Calculated properties

* Y3SbO3 in C2/m, No. 12, T = 300 K: r2SCAN frequency at 50% cumulative lattice thermal conductivity 51 cm^-1, frequency at 90% cumulative lattice thermal conductivity 198 cm^-1